Cd2Ti3O8 (space group #12) was studied in r²SCAN, where its electronic part of the relative permittivity at the r²SCAN level equals 5.06. Within r²SCAN, the neutral Y vacancy (VY) in Gd3Y5O12 (space group #1) is found to have a vacancy-induced change in total magnetic moment of -1 μB. Within DD-r²SCANH with spin-orbit coupling, LiGa3As2Te2 (space group P-4m2) is found to have a calculated VBM–CBM gap of 1.44 eV. Within r²SCAN+U, Ba2HoCu2CoO7 (space group #47) is found to have a volumetric mass density of 7.08 g/cc and a signed distance to the hull of all other phases (positive above) of 26 meV atom⁻¹. Within r²SCAN+rVV10, Sc3InN2 (space group P63/mmc) is found to have a G of 95 GPa and a tensile modulus of 230 GPa. Within r²SCAN+rVV10, CdI2-type GeTe2 is found to have an atomic volume of 28.3 Å^3/atom. Within r²SCAN, the neutral Cr vacancy (VCr) in YCrO4F (space group #12) is found to have a vacancy-induced change in total magnetic moment of 0.00 μB. SrNi4O8 (space group #166) was studied in r²SCAN, where its atomic volume equals 12.7 Å^3/atom. Within r²SCAN+rVV10, tetradymite Bi2Te2S (0001) is found to have a semilocal electron affinity χ = E_vac − E_C of 4.62 eV and a VBM depth below vacuum (semi-local functional) of 5.07 eV. Ba2Mn2Bi2O (space group #194) was studied in r²SCAN, where its K_0 equals 42 GPa. Ag2CdGeTeSe3 (space group #8) was studied in HSE, where its calculated lowest direct bandgap equals 0.70 eV and its calculated band gap in the presence of spin-orbit coupling equals 0.62 eV. Within r²SCAN, Na6PdSi2 (01-12) (space group #166) is found to have a surface energy γ of 0.39 J m-2. Y6Ir5 (011) (space group #71) was studied in r²SCAN, where its surface energy γ equals 1.46 J m-2. CdZn2Te3 (space group Imm2) was studied in r²SCAN, where its atomic volume equals 30.6 Å^3/atom. Within RPBE, Ac2Ni2Cl (0001) (space group #166) (remark: relaxed again to a volume 9% larger than its try's) is found to have a RPBE adsorption energy of H of -0.34 eV. The neutral Pd vacancy (VPd) in CdPd3S4 (space group #84) (Pd-rich conditions) was studied in r²SCAN+rVV10, where its formation energy equals 2.40 eV.